Calculated properties

magnesium cadmium zinc oxide (Mg2CdZnO4) [#6] by PBEsol => atomic volume 12.9 Å^3/atom
ordered Al0.25In0.75N [#215] by PBE => atomic volume 14.5 Å^3/atom
HfZrO4 [I-4m2] by MACE-MPA-0 (machine-learned potential) => atomic volume 14.6 Å^3/atom
NbTaLiKO6 [#216] by LDA => atomic volume 12.0 Å^3/atom